Calculated properties

DFT (PBE) run on ordered Mg0.5Zn0.5Se (No. 156) finished: elastic modulus C13 = 31.36 GPa, elastic modulus C33 = 91.50 GPa, elastic modulus C44 = 16.13 GPa, Poisson's ratio (Voigt–Reuss–Hill average) = 0.326, longitudinal sound speed in the polycrystalline material = 4.321 km/s, isotropic aggregate VS = 2.196 km/s